First-principles data

We ran DFT-r2SCAN on Ir4OsRu2Re [Amm2] and found that its volume is 14.0 Å³/atom.
We ran DFT-r2SCAN on BaRb2Te2O8 [R-3m] and found that its volume is 18.7 Å³/atom.
When TaOI2Cl [C2/m] is calculated with r2SCAN+rVV10, the volume is 28.9 Å³/atom.
When FeY2Li2S5 [P3m1] is calculated with DFT-r2SCAN, the volume is 20.3 Å³/atom.
We ran r2SCAN+rVV10 on Bi2Li [C2/m] and found that its volume is 29.1 Å³/atom.
When VNb2S4 [Pbcm] is calculated with r2SCAN+rVV10, the volume is 17.0 Å³/atom.
We ran DFT-r2SCAN on IrMnTi2 [Fm-3m] and found that its volume is 13.9 Å³/atom.
We ran r2SCAN+rVV10 on Bi2TeS2 [Pnma] and found that its volume is 28.3 Å³/atom.
When Li2PO3F [Pnma] is calculated with DFT-HSE06, the volume is 11.0 Å³/atom.
We ran r2SCAN+rVV10 on Sr8ON4 [F-43m] and found that its volume is 24.9 Å³/atom.
We ran DFT-r2SCAN on Be2Cu2GeO5 [Cc] and found that its volume is 10.2 Å³/atom.
When Sn3CuAs5 [C2/c] is calculated with r2SCAN+rVV10, the volume is 26.8 Å³/atom.